{"formula": "amorphous InGaZnO4 with one O atom replaced by F", "case": "original O-site coordination: Ga, Zn and In at 1.82, 2.01 and 2.11 Å, respectively", "xc": "DD-PBE0", "remark": "a learned potential made the glass; not checked against measurements; one site in one model; one of its charges may have a lower form; the ion has left its site, so it's more like an interstitial near a neutral vacancy; includes a lasting rearrangement of the glass", "transition level below conduction band (+1/-1) [eV]": -0.01}